{"formula": "free-standing ZrO₂ slab (parent phase: monoclinic P21/c, orientation: (1̄01), cation layers: 5)", "case": "without adsorbed species", "xc": "r2SCAN+rVV10", "remark": "not checked against measurements", "mean bond length in cation layer 1 (counted from the surface, mean of both faces) [Å]": 2.043, "mean bond length in cation layer 2 (counted from the surface, mean of both faces) [Å]": 2.138, "mean bond length in cation layer 3 (counted from the surface, mean of both faces) [Å]": 2.175}
{"formula": "free-standing Hf₀.₅Zr₀.₅O₂ slab (parent phase: polar orthorhombic Pca21, orientation: (001), cation layers: 12)", "case": "polar axis: c, ordering: alternate Hf and Zr planes, adsorbates: none, face labels: by as-cut polarization", "xc": "r2SCAN+rVV10", "remark": "not checked against measurements; the film left that phase as it relaxed, and what it became depends on the search", "mean bond length in cation layer 1 (counted from the polarization's positive face) [Å]": 2.039, "mean bond length in cation layer 2 (counted from the polarization's positive face) [Å]": 2.093, "mean bond length in cation layer 3 (counted from the polarization's positive face) [Å]": 2.125, "mean bond length in cation layer 4 (counted from the polarization's positive face) [Å]": 2.128, "mean bond length in cation layer 5 (counted from the polarization's positive face) [Å]": 2.134, "mean bond length in cation layer 6 (counted from the polarization's positive face) [Å]": 2.136}